DFT results

A complex of a H interstitial defect and a Zn-on-Ga substitution (Hᵢ–Zn_Ga) in zinc blende GaP (F4̄3m, No. 216) (charge -1, spin 1/2, about Cs symmetry, nucleus: P with 1 H at 1.51 Å, 3 Ga at 2.34 to 2.58 Å and 1 Zn at 2.42 Å, 2.58 Å from the atom with the most spin) was studied in PBEsol on HSE06 geometries (remark: this charge is never the stable one; the isotropic part lacks core polarization; in a test radical the isotropic part was over 25% off the all-electron value), where its A_iso(³¹P) equals 362 MHz and its ³¹P dipolar HFC A_dip (A∥ = A_iso + 2A_dip) equals -12.1 MHz.